Calculated properties

MACE-MPA-0 (machine-learned potential) predicts that tetragonal Mn6SiGeC2 in I-42m has a compression modulus of 160 GPa.
MACE-MPA-0+D3(BJ) (machine-learned potential) predicts that tetragonal ordered Ba0.5Sr0.5O in P4/mmm has a compression modulus of 79 GPa.
PET-OMAD-S (machine-learned potential) gives monoclinic Y5LaSb3As3 in Cm a compression modulus of 65 GPa.
DFT (PBEsol) predicts that cubic Pd6BBi2 in Fm-3m has a compression modulus of 147 GPa.
DFT (PBEsol) predicts that MgHg2STeSe in P1 has a compression modulus of 48 GPa.
DFT (PBEsol) gives monoclinic BiSn2AgNi3 in Cm a compression modulus of 112 GPa.
DFT (PBEsol) predicts that tetragonal PdPtCo2 in P4/nmm has a compression modulus of 235 GPa.
DFT (r2SCAN) predicts that tetragonal IrCrHf2 in P4/mmm has a compression modulus of 173 GPa.
MACE-MPA-0 (machine-learned potential) gives tetragonal Bi4Au2Ba in P42/mnm a compression modulus of 49 GPa.
PET-OMAD-S+D3(BJ) (machine-learned potential) predicts that monoclinic Sb4S2SeTe3 in Cm has a compression modulus of 49 GPa.
DFT (PBEsol) predicts that cubic Al4CdMnO8 in F-43m has a compression modulus of 191 GPa.
DFT (PBEsol) predicts that hexagonal PdBaO3 in P63mc has a compression modulus of 70 GPa.
SevenNet-0 (machine-learned potential) gives triclinic InAlFe3Si3 in P-1 a compression modulus of 158 GPa.
rVV10 gives trigonal VMoS3Te in P3m1 a compression modulus of 51 GPa.
PET-OMAD-S (machine-learned potential) gives hexagonal AuLiC2 in P-6m2 a compression modulus of 56 GPa.
DFT (PBEsol) predicts that tetragonal SrS3 (strontium trisulfide) in P-421m has a compression modulus of 47 GPa.